{"compound": "ZnInGaO4", "space_group": "R3m", "system": "Zn-site Ti, using elemental reference phases for the atomic chemical potentials", "method": "rev-vdW-DF2 with HSE06 band edges", "remark": "not checked against measurements", "defect formation energy with E_F halfway between the VBM and CBM [eV]": -6.08, "preferred defect charge q with the electron chemical potential at mid-gap [e]": 2}
{"compound": "the gas-phase dissociation C2F5Br⁺ → C2F5 + Br⁺", "system": "parent molecule: bromopentafluoroethane", "method": "ωB97M-V//ωB97X-D3(BJ)", "remark": "not checked against measurements", "fragmentation energy at 0 K [eV]": 3.36}
{"compound": "polar orthorhombic (Pca21) ZrO2 with Mg on 6.25% of the cation sites and compensating vacancies on 3.12% of the O sites", "system": "(111) layer biaxially strained by 0%, one Zr30Mg2O62 quasirandom cell, no configurational averaging", "method": "r2SCAN+rVV10", "remark": "not checked against measurements", "mean electronic dielectric constant": 4.89}
{"compound": "adsorbate-free Pt(111)", "system": "one impact of a neutral 6.8 eV Xe atom, 30° off-normal incidence, aimed along a line 1.38 Å from one top-layer Pt atom and 1.86 Å from another, substrate temperature 0 K", "method": "r2SCAN molecular dynamics", "remark": "one trajectory, not a mean", "final E_k(remaining atoms) at t = 399 fs [eV]": 1.22, "potential-energy increase ΔE_p in the final frame, at 399 fs [eV]": 1.38, "accumulated damping loss E_damp to the surrounding solid at the last time step (t = 399 fs) [eV]": 0.82}
{"compound": "HfO2", "space_group": "Pca21", "system": "C on O's site, in its lowest form at each charge", "method": "r2SCAN meta-GGA", "remark": "not checked against measurements", "V_rel (q = -2, E_F = VBM) [Å3]": 8.4, "relaxation volume in charge state -2 with the Fermi level at the conduction band minimum [Å3]": 4.8, "strain derivative of the defect formation energy, dE_f/dε, for biaxial tension in the (001) plane, q = -2, E_F at the VBM [meV/%]": -123, "∂E_form/∂ε for [100] uniaxial loading with free lateral relaxation, tensile strain positive, charge -2, Fermi energy at the VBM [meV/%]": 7}
{"compound": "the reaction Ru(dmbd)* → Ru(CH3C(CH)C(CH2)CH3)* + H* on Ru(0001)", "system": "dmbd: 2,3-dimethylbutadiene", "method": "RPBE//rev-vdW-DF2", "remark": "this method puts whole depositions too far uphill", "surface reaction energy ΔE, each adsorbate in its own cell [eV]": 0.38}
{"compound": "Σ25[11-2](534) STGB in BCC Nb", "method": "r2SCAN meta-GGA", "remark": "may depend on the cell's size", "distance from the centre of the largest interstitial void to the nearest atomic nucleus [Å]": 2.07}
{"compound": "two-atom system of uncharged Ru and Rh in free space", "system": "classical trajectories on the repulsive branch of the lowest potential curve found, at the stated c.m. energy", "method": "scalar-relativistic LDA", "remark": "not checked against measurements", "elastic momentum-transfer cross section Q_m at 100 eV [Å²]": 4.41, "elastic momentum-transfer cross section Q_m at 300 eV [Å²]": 3.00, "elastic momentum-transfer cross section Q_m at 1000 eV [Å²]": 1.79, "elastic momentum-transfer cross section Q_m at 3000 eV [Å²]": 0.978}